Calculated properties

We ran r2SCAN on HSE06 geometries on O on N's site next to interstitial H in BN [F-43m] (charge +1, spin 1/2, about C3v symmetry, nucleus: B with 4 N at 1.54 to 1.57 Å, 3.32 Å from the atom with the most spin, mean of 3 alike) (remark: this charge is never the stable one; in a test radical the isotropic part was over 25% off the all-electron value) and found that its a_iso(¹¹B) is 15.7 MHz and its dipolar hyperfine coupling T of ¹¹B (A∥ = a_iso + 2T) is 1.95 MHz.